Simulation summary

Within PBE, HfNb₃S₈ [Cmmm] is found to have a volume per atom of 21.0 Å³ per atom.
Within PBEsol, GeNiTi [Pnma] (-1.2% biaxial strain parallel to (010)) is found to have a volume per atom of 13.4 Å³ per atom.